Simulation summary

Compound; Method; Thermal depth of the first trapped electron [eV]; Structural relaxation energy associated with the first electron [eV]; Effective correlation energy U [eV]
Mg–vacancy complex in HfO2 with the vacancy on an adjacent fourfold site at Δμ(O) = −2 eV; r2SCAN (Freysoldt); 1.45; 1.10; 0.503